Computed values

Calculations on tetragonal Ac2Pd6Si (P4mm, #99) with r2SCAN yield a bulk modulus B0 of 112 GPa.

Calculations on Rb2BaO2 (R-3m) with G₀W₀@r2SCAN yield a calculated G₀W₀ quasiparticle band gap of 2.27 eV.

Calculations on monoclinic Sc2Zr4GeSe12 (C2/m, #12) with r2SCAN yield a calculated bandgap energy of 1.1 eV.

With a learned potential, on a structure that the potential relaxed and DFT didn't, we obtain for triclinic LaPt (P1, #1) a mean atomic volume of the structure optimised with a machine-learned potential and not with DFT of 25.03 Å3/atom, a ΔEf with both energy and relaxation from an ML potential instead of DFT of -1.063 eV atom⁻¹ and a MLIP energy above competing phases (MLIP-relaxed structure, no DFT relaxation) of 61 meV per atom. Experimentally, LaPt (Cmcm) has a formation enthalpy of -199 kJ/mol, or -1.03 eV/atom (298 K, high temperature calorimetry).

Calculations on orthorhombic V3Cu4 (Cmme, #67) with PBEsol yield a calculated bandgap energy of 0.0 eV.

Calculations on the (310) surface of NaLi4Mg4Zn5BeAl5Te20 (I-4) with r2SCAN (remark: may be polar) yield a surface energy σ of 0.4 J m-2.

Calculations on rhombohedral VCo3Si4 (R3, #146) with r2SCAN yield a mean formation energy of a set of vacancies of 1.04 eV.

With r2SCAN, we obtain for the (001) surface of BaGe2 (Pnma) a surface energy σ of 0.5 J m-2.

With HSE06, we obtain for trigonal Zn3TeSe2 (P3m1, #156) a calculated bandgap energy of 1.4 eV.

With r2SCAN, we obtain for cubic NbIn4(110) (Im-3m, #229) (remark: on (110), with the saddle 0.08 eV below the gas) an energy barrier for dissociating gaseous H2O on the surface (r²SCAN) of 0.00 eV.

With r2SCAN+rVV10, we obtain for triclinic MoHg7As6P6O (P1, #1) a largest local moment of 1.57 Bohr magnetons and a saturation magnetisation μ_0M_s of 0.00 T.

With r2SCAN, we obtain for cubic K2LiLuH6 (Fm-3m, #225) a ΔHf of -0.4 eV atom⁻¹.

With HSE06, we obtain for triclinic SiOS3 (P1, #1) a calculated bandgap energy of 3.9 eV.

Calculations on orthorhombic TaCu6Ga4Al2 (Immm, #71) with r2SCAN yield a rigidity modulus of 74 GPa and an E of 190 GPa.

Calculations on trigonal Mn2Ga2S5 (P-3m1, #164) with r2SCAN+rVV10 yield a density ρ of 3.83 g/cc, a signed distance to the hull of all other phases (positive above) of 15 meV per atom and a cohesive energy Ec of 4.10 eV atom⁻¹. In experiments on Mn2Ga2S5 (P-3m1), the density is 3.73 g/cm³ (trigonal).

With r2SCAN, we obtain for tetragonal Mg9PtAu8Sn5Ge4 (I-4m2, #119) a ΔHf of -0.4 eV atom⁻¹.

With r2SCAN, we obtain for the (100) surface of AlSi2C2N (Cmc21) a surface energy σ of 2.3 J m-2.

With r2SCAN+rVV10, we obtain for trigonal AlGeAsO6 (P312, #149) an average volume per atom of 9 Å3/atom.

Calculations on rhombohedral NaCa3Hf4N8 (R-3m, #166) with r2SCAN yield a bulk modulus B0 of 168 GPa.

With r2SCAN, we obtain for orthorhombic MnIrB(101) (Cmcm, #63) a work function φ of 4.9 eV.

Calculations on tetragonal Sr3In2O5Cl2 (P42/mnm, #136) with r2SCAN+rVV10 yield a ΔHf of -2.6 eV atom⁻¹.

Calculations on the (100) surface of CaLaN (F-43m) with r2SCAN+rVV10 yield a surface energy σ of 0.6 J m-2.

With r2SCAN+rVV10, we obtain for trigonal Rb3As2Br9 (P-3m1, #164) a rigidity modulus of 10 GPa and an E of 25 GPa.

Calculations on orthorhombic CuSi2O5 (Pnma, #62) with r2SCAN+U+rVV10 (remark: the magnetic order is undecided) yield a largest local moment of 0.76 Bohr magnetons, a saturation magnetisation μ_0M_s of 0.13 T and an energetic preference for ferromagnetism over the lowest-lying alternative ordering of 0.0 meV per magnetic atom.

Calculations on cubic Ti2FePd(331) (Fm-3m, #225) with r2SCAN yield a surface energy σ of 2.0 J m-2.

Calculations on trigonal Ca3Y2O6 (P-3m1, #164) with HSE06 yield a calculated smallest direct band-gap energy Eg,dir of 5.82 eV.

Calculations on rhombohedral PtRuP8F24(10-11) (R3m, #160) with r2SCAN+rVV10 yield a surface energy σ of 0.1 J m-2.

With r2SCAN, we obtain for orthorhombic CsNbBAsO6(100) (Pna21, #33) a surface energy σ of 0.3 J m-2.

Calculations on rhombohedral Sr3Ca9N8 (R-3, #148) with r2SCAN+U yield a ΔHf of -0.9 eV atom⁻¹.

With r2SCAN, we obtain for orthorhombic Ge2Ir3O10 (Cmmm, #65) a ΔHf of -1.2 eV atom⁻¹.

Calculations on monoclinic Ta3NbGeC3S(100) (C2/m, #12) with r2SCAN yield a r2SCAN molecular adsorption energy of H2O of -0.14 eV.

Calculations on rhombohedral Sc3TiTa4C8(01-12) (R-3m, #166) with PET-MAD yield a machine learning force field (MLFF) energy of nondissociative H2 adsorption at MLFF-relaxed geometries of -0.11 eV.